compound	space group	method	electron band mass [m_0]
chantalite (CaAl₂SiO₄(OH)₄)	-	r2SCAN meta-GGA	0.50
CuV3O8	P-1	r2SCAN meta-GGA	3.00
CsLiBr₂	P4/nmm, No. 129	r2SCAN+rVV10	0.37
Ba(OH)2·3H2O	Pnma	r2SCAN+rVV10	0.46
clinopyroxene NaGe₂VO₆	-	r2SCAN+U	16.00
Y2SnSe4	Cmcm	r2SCAN+rVV10	0.60
BaAu2Te2	Pnma	r2SCAN+rVV10	0.17
Rb₃Tl₃CdF₈	R3̄m, No. 166	r2SCAN meta-GGA	0.54
C26H38Ge2N4	P-1	r2SCAN+rVV10	2.10
Sr3CeS7	Imm2	r2SCAN+rVV10	26.00
rubidium triiodide	Pnma, No. 62	r2SCAN+rVV10	1.80
tetragonal adamantane (C₁₀H₁₆)	-	r2SCAN+rVV10	0.56
C12H16MgO8	P21/c	r2SCAN+rVV10	8.70
strontium pyroniobate	Cmcm, No. 63	r2SCAN meta-GGA	0.83
Na2MgZr2Se6	C2/m	r2SCAN+rVV10	0.74
BaSrOTe	Cmcm, No. 63	r2SCAN+rVV10	0.83
K₂CaV₂O₇	P1̄, No. 2	r2SCAN meta-GGA	18.00
chenite Pb₄Cu(SO₄)₂(OH)₆	-	r2SCAN meta-GGA	37.00
Ra2GdNbO6	Fm-3m	r2SCAN meta-GGA	0.68
RaAlH₅	Pna2₁, No. 33	r2SCAN meta-GGA	0.65
NiSnF6	R-3	r2SCAN+U	0.61
C₅H₇CdCl₂NO₂	P2₁2₁2₁, No. 19	r2SCAN+rVV10	20.00
AgCdBr3	P21/m	r2SCAN+rVV10	0.26
Ba₂NiTe₃O₁₂	R3̄m, No. 166	r2SCAN+U	0.43
SnV₂Cl₆	C2/m, No. 12	r2SCAN+U+rVV10	2.30
C₆H₄LiNO₃	C2/c, No. 15	r2SCAN+rVV10	3.30
SrEuHf₂O₆	Cmmm, No. 65	r2SCAN meta-GGA	0.49
Rb2PaNp3O12	P1	r2SCAN meta-GGA	6.40
La₂ReO₅	I4/m, No. 87	r2SCAN meta-GGA	4.40
MnAt2O6	P21	r2SCAN+U	1.10
BaGeS₂	P2₁/c, No. 14	r2SCAN+rVV10	1.20
SrLaAsS	R3m, No. 160	r2SCAN+rVV10	0.37